Simulation summary

PET-OMat-S (machine-learned potential) run on orthorhombic ZrHfCo2Mn2Si4 in C222, #21 finished: volume = 13.9 Å³/atom